With r²SCAN+U, we obtain for MgTi2O4 in I41/a a rms displacement along one axis at 298 K (Mg) of 0.072 Å, a rms displacement along one axis at 298 K (Ti) of 0.065 Å and a rms displacement along one axis at 298 K (O) of 0.072 Å. With r²SCAN with spin–orbit coupling, we obtain for conduction electrons in rutile germania a Seebeck coefficient at 900 K (doping 1e+18 per cm³) of -468 μV/K, a Seebeck coefficient at 900 K (doping 1e+19 per cm³) of -274 μV/K and a Seebeck coefficient at 900 K (doping 1e+20 per cm³) of -108 μV/K.